transition-state theory on optB88-vdW//r2SCAN+rVV10 (no better than guessing on published processes) gives the initial uptake of MoO2Cl2 after the inhibitor dichlorodimethylsilane (100 Pa; a layer with a one-molecule gap in each cell wherever it stays) on W(110) (bare) against a-Si3N4 terminated by NH2 at 4.3 per nm² and NH at 4.3 per nm² (under 10 Pa of precursor) (remark: r2SCAN+rVV10 missed its lab check on sticking probabilities; first steps on ideal surfaces, not a film's selectivity; one patch of a glass that a learned potential made; the slab has a lower form; this approach missed its lab check on selectivity; uptake on Si3N4 is rough; uptake on W(110) may be too high) a base-10 logarithm of the uptake rate on W(110) relative to Si3N4 at 250 °C of 3.0, a base-10 logarithm of the uptake rate on W(110) relative to Si3N4 at 400 °C of 2.9 and a base-10 logarithm of the uptake rate on W(110) relative to Si3N4 at 550 °C of 2.8.